DFT results

Compound; Symmetry; Functional; Remark; Energy of mixing from Ca4SiBr4 and Ca4SiI4 in the P-43m structure [meV/atom]
Ca4SiIBr3; P-43m; PET-OMAD-S (machine-learned potential); doubtful: the cell and its end members may not have kept one structure; 36.21